Calculated properties

Cd2HgSeTe2 (Imm2) (on the lattice of Pb2HgSeTe2) was studied in TASK (remark: doubtful: a control may not isolate what it is meant to, or may not be quite as described), where its density of states within about 0.2 eV of the Fermi level equals 0.428 states/eV per atom. CrB-type NbB ((001)-plane biaxial strain: +0.75%) was studied in GGA-PBEsol, where its density of states within about 0.2 eV of the Fermi level equals 0.247 states/eV per atom, its mean Fermi velocity equals 5.860 10⁵ m/s, its energy relative to the unstrained cell equals 2.211 meV/atom and its mean in-plane stress, positive in tension equals 4.294 GPa.